{"compound": "Al-doped SiGe (F-43m, 3.7×10²⁰ cm⁻³, 1.56% of Ge sites substituted)", "system": "ordered alloy supercell, periodic charge-neutral doping, pristine r2SCAN lattice constants, SOC not included", "method": "r2SCAN meta-GGA", "remark": "not checked against measurements", "hole–dopant coupling strength (RMS matrix element × cell volume, Δk = 0.49 Å⁻¹, 0.26 eV from the VBM) [eV Å³]": 47}
{"compound": "cubic gold", "space_group": "Fm-3m", "system": "Fe substituting for Au at the (111) coherent twin boundary", "method": "r2SCAN meta-GGA", "remark": "an electronic state is unsure", "magnetic moment of Fe at the site nearest the fault plane [μB]": 3.29, "μ(Fe) far from the fault [μB]": 3.28}
{"compound": "reaction 3 Al(CH3CH(CH2)CH3)3(g) + Cu(P(CH3)3)Cp(g) → CuAl2(s) + Al(CH3CH(CH2)CH3)2Cp(g) + 7 CH3C(CH2)CH3(g) + P(CH3)3(g) + 7/2 H2(g)", "method": "ωB97M(2) with measured sublimation enthalpies and rev-vdW-DF2's formation energy of the solid", "remark": "the same calculation in ωB97M-V missed its lab check", "enthalpy change of the reaction at 298 K [eV]": 4.23}
{"compound": "pristine C54 TiSi2(001)", "system": "C atom (bonded to H and 2 C, and to Ti of the surface; one of 4 alike) of intact adsorbed CoCp2, adsorbed at a surface density of 0.64 × 10¹⁴ per cm²", "method": "RPBE ΔSCF on r²SCAN+rVV10 geometries", "remark": "its lab check passed, but had no case like this; the thin slab distorts; the surface is metastable, as it has a lower form; partly dissociated, with a bond stretched by over 18%", "C 1s core-electron binding energy (CEBE) from E_F on a scale anchored to one measured line [eV]": 284.34}